Simulation summary

Sn<sub>3</sub>GeS<sub>5</sub>Se<sub>3</sub> (P1, triclinic) by GGA-PBEsol → ΔE<sub>mix</sub> vs. Cm Sn<sub>4</sub>S<sub>5</sub>Se<sub>3</sub> and Cm Ge<sub>4</sub>S<sub>5</sub>Se<sub>3</sub> 8.566 meV per atom